Computed values

Within PBEsol + Boltzmann transport with a constant mean free path, SrAu$_{2}$Ga$_{2}$ (#129) (r2SCAN structure) (remark: the same calculation in r2SCAN missed its lab check; the mean Hall coefficient's sign depends on the scattering that is assumed; so anisotropic that a polycrystal's value can lie far from the mean) is found to have an ordinary low-field Hall coefficient R$_{H}$ for B ∥ a at 295 K (negative for electrons) of 0.468 ×10⁻¹⁰ m³/C, a low-field ordinary Hall coeff. (295 K, B ∥ c, n-type negative) of 0.139 ×10⁻¹⁰ m³/C and an orientation-averaged normal Hall coefficient at 295 K (low field, negative for n-type conduction) of 0.358 ×10⁻¹⁰ m³/C.

YPtP (#187) was studied in RPBE + Boltzmann transport with electron-phonon scattering (remark: the same calculation in r2SCAN missed its lab check on Hall coefficients for a constant mean free path), where its ordinary low-field Hall coefficient R$_{H}$ for B ∥ a at 295 K (negative for electrons) equals -1.26 ×10⁻¹⁰ m³/C, its low-field ordinary Hall coeff. (295 K, B ∥ c, n-type negative) equals 14.1 ×10⁻¹⁰ m³/C, its orientation-averaged normal Hall coefficient at 295 K (low field, negative for n-type conduction) equals 3.85 ×10⁻¹⁰ m³/C and its μ$_{Hall}$ (295 K, e-ph scattering only, from direction-averaged quantities) equals 12 cm² V⁻¹ s⁻¹.

Li$_{2}$AgIn (#216) (r2SCAN structure) was studied in r²SCAN + spin-orbit coupling + Boltzmann transport with a constant relaxation time (remark: the same calculation in r2SCAN missed its lab check on Hall coefficients for a constant mean free path), where its 295 K ordinary Hall coeff. (low field, − for electrons, + for holes) equals 1.02 ×10⁻¹⁰ m³/C.

Within RPBE + Boltzmann transport with electron-phonon scattering, fluorite-type lutetium dihydride (#225) (remark: the same calculation in r2SCAN missed its lab check on Hall coefficients for a constant mean free path) is found to have a 295 K ordinary Hall coeff. (low field, − for electrons, + for holes) of 0.110 ×10⁻¹⁰ m³/C and a phonon-limited Hall mobility μ$_{H}$ at 295 K of 0.83 cm² V⁻¹ s⁻¹.

Within r²SCAN + Boltzmann transport with a constant relaxation time, Ag3BO3 (R32) (r2SCAN structure) (remark: this method missed its lab check on Hall coefficients for a constant mean free path; the lattice has imaginary phonons at 295 K in one or more functionals; a component's sign depends on the scattering that is assumed) is found to have an ordinary low-field Hall coefficient R$_{H}$ for B ∥ a at 295 K (negative for electrons) of -115 ×10⁻¹⁰ m³/C, a low-field ordinary Hall coeff. (295 K, B ∥ c, n-type negative) of -150 ×10⁻¹⁰ m³/C and an orientation-averaged normal Hall coefficient at 295 K (low field, negative for n-type conduction) of -126 ×10⁻¹⁰ m³/C.

Chevrel-phase Mo$_{3}$Te$_{4}$ (r2SCAN structure) was studied in r²SCAN + spin-orbit coupling + Boltzmann transport with a constant relaxation time (remark: the same calculation in r2SCAN missed its lab check on Hall coefficients for a constant mean free path; its Fermi surface is small, so slight doping could change this greatly; the mean Hall coefficient's sign depends on the scattering that is assumed), where its ordinary low-field Hall coefficient R$_{H}$ for B ∥ a at 295 K (negative for electrons) equals -71.3 ×10⁻¹⁰ m³/C, its low-field ordinary Hall coeff. (295 K, B ∥ c, n-type negative) equals 39.9 ×10⁻¹⁰ m³/C and its orientation-averaged normal Hall coefficient at 295 K (low field, negative for n-type conduction) equals -34.2 ×10⁻¹⁰ m³/C.

fluorite-type PtGa$_{2}$ was studied in RPBE + Boltzmann transport with electron-phonon scattering (remark: the same calculation in r2SCAN missed its lab check on Hall coefficients for a constant mean free path), where its 295 K ordinary Hall coeff. (low field, − for electrons, + for holes) equals 1.61 ×10⁻¹⁰ m³/C and its phonon-limited Hall mobility μ$_{H}$ at 295 K equals 12 cm² V⁻¹ s⁻¹.

Within r²SCAN + spin-orbit coupling + Boltzmann transport with a constant mean free path, K$_{2}$SnBi (#57) (r2SCAN structure, axes c < a < b) (remark: the same calculation in r2SCAN missed its lab check; without dispersion, so weakly bound layers or chains may lie too far apart; a component's sign depends on the scattering that is assumed; so anisotropic that a polycrystal's value can lie far from the mean) is found to have an ordinary low-field Hall coefficient R$_{H}$ for B ∥ a at 295 K (negative for electrons) of -27.1 ×10⁻¹⁰ m³/C, an initial slope dρ_H/dB of the ordinary Hall resistivity for B ∥ b at 295 K (negative if electron-like) of 19.8 ×10⁻¹⁰ m³/C, a low-field ordinary Hall coeff. (295 K, B ∥ c, n-type negative) of -582 ×10⁻¹⁰ m³/C and an orientation-averaged normal Hall coefficient at 295 K (low field, negative for n-type conduction) of -196 ×10⁻¹⁰ m³/C.

Li2AuIn (F-43m) (r2SCAN structure) was studied in r²SCAN + spin-orbit coupling + Boltzmann transport with a constant relaxation time (remark: the same calculation in r2SCAN missed its lab check on Hall coefficients for a constant mean free path), where its 295 K ordinary Hall coeff. (low field, − for electrons, + for holes) equals 1.16 ×10⁻¹⁰ m³/C.

Within PBEsol + Boltzmann transport with a constant mean free path, B2 MgAg (#221) (r2SCAN structure) (remark: the same calculation in r2SCAN missed its lab check) is found to have a 295 K ordinary Hall coeff. (low field, − for electrons, + for holes) of 0.523 ×10⁻¹⁰ m³/C.

ScOsGe (#189) (r2SCAN structure) was studied in LAK + Boltzmann transport with a constant mean free path (remark: the same calculation in r2SCAN missed its lab check; a component's sign depends on the scattering that is assumed; may not be converged; so anisotropic that a polycrystal's value can lie far from the mean; numerically unsure, as it hardly conducts in one direction), where its ordinary low-field Hall coefficient R$_{H}$ for B ∥ a at 295 K (negative for electrons) equals -0.956 ×10⁻¹⁰ m³/C, its low-field ordinary Hall coeff. (295 K, B ∥ c, n-type negative) equals 35.9 ×10⁻¹⁰ m³/C and its orientation-averaged normal Hall coefficient at 295 K (low field, negative for n-type conduction) equals 11.3 ×10⁻¹⁰ m³/C.

SrHg$_{3}$ (#194) (r2SCAN structure) was studied in PBEsol + Boltzmann transport with a constant relaxation time (remark: the same calculation in r2SCAN missed its lab check on Hall coefficients for a constant mean free path; a component's sign depends on the scattering that is assumed), where its ordinary low-field Hall coefficient R$_{H}$ for B ∥ a at 295 K (negative for electrons) equals -3.05 ×10⁻¹⁰ m³/C, its low-field ordinary Hall coeff. (295 K, B ∥ c, n-type negative) equals 0.057 ×10⁻¹⁰ m³/C and its orientation-averaged normal Hall coefficient at 295 K (low field, negative for n-type conduction) equals -2.01 ×10⁻¹⁰ m³/C.

Within PBEsol + Boltzmann transport with a constant mean free path, NaAlGe (#129) (r2SCAN structure) (remark: the same calculation in r2SCAN missed its lab check; so anisotropic that a polycrystal's value can lie far from the mean) is found to have an ordinary low-field Hall coefficient R$_{H}$ for B ∥ a at 295 K (negative for electrons) of 106 ×10⁻¹⁰ m³/C, a low-field ordinary Hall coeff. (295 K, B ∥ c, n-type negative) of 6.12 ×10⁻¹⁰ m³/C and an orientation-averaged normal Hall coefficient at 295 K (low field, negative for n-type conduction) of 73.0 ×10⁻¹⁰ m³/C.

LuRhSn (#189) (r2SCAN structure) was studied in PBEsol + Boltzmann transport with a constant mean free path (remark: the same calculation in r2SCAN missed its lab check), where its ordinary low-field Hall coefficient R$_{H}$ for B ∥ a at 295 K (negative for electrons) equals 1.26 ×10⁻¹⁰ m³/C, its low-field ordinary Hall coeff. (295 K, B ∥ c, n-type negative) equals 6.96 ×10⁻¹⁰ m³/C and its orientation-averaged normal Hall coefficient at 295 K (low field, negative for n-type conduction) equals 3.16 ×10⁻¹⁰ m³/C.

LiPdAl2 (Fm-3m) (r2SCAN structure) was studied in PBEsol + Boltzmann transport with a constant mean free path (remark: the same calculation in r2SCAN missed its lab check), where its 295 K ordinary Hall coeff. (low field, − for electrons, + for holes) equals 2.27 ×10⁻¹⁰ m³/C.

Within r²SCAN + Boltzmann transport with a constant relaxation time, Zr$_{2}$Ni$_{2}$Sn (#127) (r2SCAN structure) (remark: this method missed its lab check on Hall coefficients for a constant mean free path; the mean Hall coefficient's sign depends on the scattering that is assumed; so anisotropic that a polycrystal's value can lie far from the mean) is found to have an ordinary low-field Hall coefficient R$_{H}$ for B ∥ a at 295 K (negative for electrons) of 1.01 ×10⁻¹⁰ m³/C, a low-field ordinary Hall coeff. (295 K, B ∥ c, n-type negative) of -4.31 ×10⁻¹⁰ m³/C and an orientation-averaged normal Hall coefficient at 295 K (low field, negative for n-type conduction) of -0.762 ×10⁻¹⁰ m³/C.